Simulation summary

formula; symmetry; case; method; remark; change in the relaxed work of separation per Ti atom (its segregation energy from the crystal to the new surface, negative if it embrittles) [eV]; relative change in the relaxed work of separation (from the pure crystal's) [%]
Co; P63/mmc; cleavage through a sheet of Ti on Co sites in the (0001) plane, 4.78 Ti per nm² or 1 per 4 primitive cells of the plane, neutral cell, cut between atomic planes 1.98 Å apart; r2SCAN+rVV10 on rescaled PBEsol geometries; the same calculation in PBEsol missed its lab check; -0.15; -2.2
aluminum (Al); Fm-3m, #225; cleavage fracture on a (111) plane decorated with Ti_Al substitutional defects, Ti areal density 3.63 nm⁻², i.e. 1 per 4 in-plane primitive cells, uncharged cell, interlayer spacing 2.30 Å at the cut; r2SCAN+rVV10 on r2SCAN geometries; the same calculation in r2SCAN missed its lab check; 0.33; 8.8